Simulation summary

Cu2O [Pn-3m], (311) surface, 7.6 Å film by MACE-MPA-0 (machine-learned potential) → E_surf 0.93 J/m2
Ti3Mn5In [Imm2] by r2SCAN (remark: doubtful: it includes the strain energy of another functional's geometry) → mixing enthalpy with respect to I4/mmm Ti8In and I4/mmm Mn8In -160.5 meV/atom